compound, symmetry, case, method, remark, mean electron effective mass [m_e], observed
Pb5S2SeTe2, I4mm, +3% biaxial strain in the (110) plane, DFT-PBEsol, -, 0.40, -
fcc Ar, "Fm-3m, cubic", pressurized to 3 GPa, r²SCAN+D3(BJ), -, 0.49, "Ar (solid, Fm-3m) at ambient pressure: electron mass 0.45 m_e (from Wannier series of methyl iodide impurity, impurity absorption spectra)"
TlIn4I5, "R-3m, rhombohedral", -, LAK, doubtful, 0.30, -
Sn3Br4I2, "P-3m1, trigonal", (0001) plane strained biaxially by -2%, DFT (LDA), -, 0.47, -
BaMg2P2, "I4/mmm, tetragonal", -, DFT-r2SCAN, -, 0.31, -
W2MoSe6, P-6m2, -0.75% biaxial strain in the (0001) plane, rev-vdW-DF2, -, 0.54, -
Fr3KBr4, "Cmmm, orthorhombic", -, DFT-PBEsol, -, 0.33, -
MgZrSi2O7, "C2, monoclinic", -, HLE16, doubtful, 6.89, -
Sn2P2O7, P21/c, on the lattice of Cu2P2O7, DFT-PBEsol, -, 0.49, -
KTlO, "C2/m, monoclinic", under uniaxial strain of -0.8% in the [100] direction, GLLB-SC, -, 0.49, -
Bi2CN2O2, "P63/mmc, hexagonal", -, DFT (LDA), doubtful, 0.67, -
SbCl5, "P21/c, monoclinic", pressurized to 1 GPa, r²SCAN+D3(BJ), -, 0.99, -